{"compound": "La on Si's site with added H near the interface of nitrided SiO2 on the polar faces of 4H-SiC", "system": "d = 2.9 Å into 4H-SiC, interface 1, 4H-SiC (0001) (Si face)/nitrided SiO₂", "method": "HISS", "remark": "one site in one model; a broken-symmetry spin state; not checked against measurements", "Fermi level above the 4H-SiC VBM at which charge states +2 and +1 have equal formation energy [eV]": 0.32}